Compound	Symmetry	Case	Method	Remark	Defect formation energy E^f for a mid-gap Fermi level [eV]
orthorhombic AlGaZnO₄	Imma, #74	Ga_Zn center, in the growth that favours it most	r2SCAN with HSE06 band edges	-	-1.17
hexagonal HfK₂H₆	P-62m, #189	Na_K center, in equilibrium with the phases into which the crystal would decompose	r2SCAN with HSE06 band edges	further charges may be stable	0.25
monoclinic WLu₂O₆	P2/c, #13	V_O center, site 4g at 0.35 0.03 0.07, in the growth that favours it most	r2SCAN with HSE06 band edges	further charges may be stable	-0.42
M-YTaO4	C2/c	Zr on Y's site, in the growth that favours it most	r2SCAN with HSE06 band edges	-	-1.00